First-principles data

With DFT-PBE, we obtain for the (100) face of Au1 Si3 Sr1 [#107] (4.5 Å film) a mean distance to the nearest neighbour of 2.666 Å, a distance between the film's outermost nuclei of 2.617 Å and a shortest distance between two atoms of 2.479 Å. With DFT-PBEsol, we obtain for the (11-20) face of Ag3 Pd1 [#187] (5.6 Å film) a mean distance to the nearest neighbour of 2.720 Å, a distance between the film's outermost nuclei of 4.101 Å and a shortest distance between two atoms of 2.670 Å. With DFT-PBEsol, we obtain for a (001) film of PbSe (about 9 Å thick, with Mg for the outermost Pb) a mean distance to the nearest neighbour of 2.829 Å, a height between the outermost atoms of 6.015 Å and a distance from a replaced site to the nearest atom of the rest of the film of 2.650 Å. With DFT-PBEsol, we obtain for the (10-11) face of As2 Cd2 Sr1 [#164] (10.2 Å film) a mean distance to the nearest neighbour of 2.752 Å, a distance between the film's outermost nuclei of 7.851 Å and a shortest distance between two atoms of 2.629 Å. With DFT-PBEsol, we obtain for the (110) face of Ga1 P1 (3.8 Å film) a mean distance to the nearest neighbour of 2.285 Å, a distance between the film's outermost nuclei of 2.336 Å and a shortest distance between two atoms of 2.285 Å. Calculations on the (111) face of Ag1 Al3 [#221] (14.1 Å film) with DFT-PBE yield a mean distance to the nearest neighbour of 2.864 Å, a distance between the film's outermost nuclei of 12.20 Å and a shortest distance between two atoms of 2.852 Å. With DFT-PBE, we obtain for the (100) face of Ir1 Pt1 [#12] (18.0 Å film) a mean distance to the nearest neighbour of 2.696 Å, a distance between the film's outermost nuclei of 15.93 Å and a shortest distance between two atoms of 2.648 Å. Calculations on the (010) face of Bi1 Ge2 Sb1 Te5 [#8] (12.1 Å film) with DFT-PBEsol yield a mean distance to the nearest neighbour of 2.830 Å, a distance between the film's outermost nuclei of 9.670 Å and a shortest distance between two atoms of 2.746 Å. Calculations on a (001) thin film of O2 Ti1 (about 14 Å thick, with Se for the outermost O) with DFT-PBEsol yield a mean distance to the nearest neighbour of 1.883 Å, a height between the outermost atoms of 14.11 Å and a distance from a replaced site to the nearest atom of the rest of the film of 2.398 Å. With DFT-PBEsol, we obtain for the (001) face of Ba2 Cu1 O3 [#71] (6.5 Å film) a mean distance to the nearest neighbour of 2.184 Å, a distance between the film's outermost nuclei of 3.805 Å and a shortest distance between two atoms of 1.896 Å. Calculations on a two-dimensional structure of Pt3 S4 Se2 with DFT-PBE yield a mean distance to the nearest neighbour of 2.431 Å, a height between the outermost atoms of 2.721 Å, a lattice constant a of 6.282 Å, a lattice constant b of 10.89 Å, a mean distance from Se to its 3 nearest neighbours of 2.518 Å and a mean distance from S to its 3 nearest neighbours of 2.406 Å. With DFT-PBEsol, we obtain for the (101) face of tetragonal BaFe2As2 (7.5 Å film) (remark: doubtful) a mean distance to the nearest neighbour of 2.456 Å, a distance between the film's outermost nuclei of 5.556 Å and a shortest distance between two atoms of 2.224 Å. Calculations on the (11-20) face of Al1 Ga1 N2 [#166] (7.3 Å film) with DFT-PBEsol yield a mean distance to the nearest neighbour of 1.985 Å, a distance between the film's outermost nuclei of 5.843 Å and a shortest distance between two atoms of 1.921 Å. With DFT-PBE, we obtain for the (111) face of L12 Pd3Sn [#221] (9.3 Å film) a mean distance to the nearest neighbour of 2.818 Å, a distance between the film's outermost nuclei of 6.977 Å and a shortest distance between two atoms of 2.800 Å. With DFT-r2SCAN, we obtain for the (111) face of cubic YSn3 (10.7 Å film) a mean distance to the nearest neighbour of 3.149 Å, a distance between the film's outermost nuclei of 8.231 Å and a shortest distance between two atoms of 3.105 Å. Calculations on a two-dimensional structure of Sb2 Sn1 Te4 [#166] (2 layers) with rVV10 yield a mean distance to the nearest neighbour of 3.117 Å, a height between the outermost atoms of 25.30 Å and a mean spacing of the layers of 14.04 Å. Calculations on the (010) surface of Ni3Al2Sb2 [Cm] (7.9 Å film) with DFT-PBE yield a mean distance to the nearest neighbour of 2.467 Å, a distance between the film's outermost nuclei of 6.471 Å and a shortest distance between two atoms of 2.385 Å. Calculations on a (010) thin film of Ge2 Ti1 (about 11 Å thick, with Si for the outermost Ge) with DFT-PBEsol yield a mean distance to the nearest neighbour of 2.586 Å, a height between the outermost atoms of 9.423 Å and a distance from a replaced site to the nearest atom of the rest of the film of 2.582 Å. With DFT-PBE, we obtain for the (010) face of As1 Nb2 P1 [#7] (4.8 Å film) a mean distance to the nearest neighbour of 2.534 Å, a distance between the film's outermost nuclei of 4.094 Å and a shortest distance between two atoms of 2.451 Å. Calculations on the (100) surface of LaCuOS [P4/nmm] (8.0 Å film) with DFT-PBE yield a mean distance to the nearest neighbour of 2.276 Å, a distance between the film's outermost nuclei of 6.182 Å and a shortest distance between two atoms of 2.251 Å. With DFT-PBEsol, we obtain for the (010) surface of OsSbSe [P21/c] (6.3 Å film) a mean distance to the nearest neighbour of 2.470 Å, a distance between the film's outermost nuclei of 4.972 Å and a shortest distance between two atoms of 2.369 Å. Calculations on the (010) face of C3 Ta2 V1 [#15] (13.9 Å film) with DFT-PBEsol yield a mean distance to the nearest neighbour of 2.114 Å, a distance between the film's outermost nuclei of 12.39 Å and a shortest distance between two atoms of 1.992 Å. Calculations on the (110) surface of zinc-blende CdS [F-43m] (6.2 Å film) with DFT-PBEsol yield a mean distance to the nearest neighbour of 2.468 Å, a distance between the film's outermost nuclei of 4.390 Å and a shortest distance between two atoms of 2.445 Å. Calculations on the (001) face of Au2 Sc1 [#139] (4.4 Å film) with DFT-PBE yield a mean distance to the nearest neighbour of 2.934 Å, a distance between the film's outermost nuclei of 2.987 Å and a shortest distance between two atoms of 2.934 Å.